Calculated properties

r2SCAN meta-GGA predicts that SrZn3(11-20) surface (R-3m, No. 166) (4.3 Å thin film) has an avg. NN distance rNN of 2.699 Å, a height difference between the highest and lowest nuclei in the film of 2.230 Å and a smallest interatomic separation of 2.546 Å.
r2SCAN meta-GGA gives Pt4NiAu(110) surface (P4/mmm, No. 123) (7.8 Å thin film) an avg. NN distance rNN of 2.658 Å, a height difference between the highest and lowest nuclei in the film of 6.217 Å and a smallest interatomic separation of 2.536 Å.
r2SCAN meta-GGA gives KNaCu2Te2(11-20) surface (P-3m1, No. 164) (6.6 Å thin film) an avg. NN distance rNN of 2.709 Å, a height difference between the highest and lowest nuclei in the film of 5.001 Å and a smallest interatomic separation of 2.434 Å.
r2SCAN meta-GGA predicts that the (001) surface of MnFeB3 (Cmcm) (5.9 Å film) has an avg. NN distance rNN of 1.885 Å, a height difference between the highest and lowest nuclei in the film of 4.552 Å and a smallest interatomic separation of 1.658 Å.
r2SCAN meta-GGA gives Sc4CNO2(100) surface (I4/mmm, No. 139) (6.7 Å thin film) an avg. NN distance rNN of 2.206 Å, a height difference between the highest and lowest nuclei in the film of 4.612 Å and a smallest interatomic separation of 2.176 Å.
r2SCAN meta-GGA predicts that BaPd2Sn2(100) surface (P4/nmm, No. 129) (9.5 Å thin film) has an avg. NN distance rNN of 2.790 Å, a height difference between the highest and lowest nuclei in the film of 7.606 Å and a smallest interatomic separation of 2.633 Å.
r2SCAN meta-GGA gives Ti4TaMn(010) surface (C2/m, No. 12) (6.6 Å thin film) an avg. NN distance rNN of 2.501 Å, a height difference between the highest and lowest nuclei in the film of 4.585 Å and a smallest interatomic separation of 2.388 Å.
HSE06 hybrid DFT gives ScBiSe3(010) surface (P2_1/m, No. 11) (3.9 Å thin film) an avg. NN distance rNN of 2.581 Å, a height difference between the highest and lowest nuclei in the film of 3.179 Å and a smallest interatomic separation of 2.524 Å.
r2SCAN meta-GGA predicts that the (110) surface of SrMg2Y (P4/mmm) (11.1 Å film) has an avg. NN distance rNN of 3.309 Å, a height difference between the highest and lowest nuclei in the film of 9.108 Å and a smallest interatomic separation of 3.152 Å.
GGA-PBEsol predicts that a (110) film of La3Zn2Al (roughly 13 Å in thickness, outermost Al sites occupied by Cd) has an avg. NN distance rNN of 3.133 Å, a thickness d from the bottommost to the topmost atom of 10.36 Å and a distance from a substituted site to the nearest host atom in the film of 3.251 Å.
GGA-PBEsol predicts that EuPtGe(001) surface (P2_13, No. 198) (9.7 Å thin film) (remark: doubtful: the cells may differ in a second way, such as a distortion that only some of them made, so their differences needn't come from the stated change) has an avg. NN distance rNN of 2.578 Å and a height difference between the highest and lowest nuclei in the film of 9.194 Å.
GGA-PBEsol predicts that the (100) surface of Mg3Ge2 (P43212) (8.0 Å film) has an avg. NN distance rNN of 2.695 Å, a height difference between the highest and lowest nuclei in the film of 7.677 Å and a smallest interatomic separation of 2.587 Å.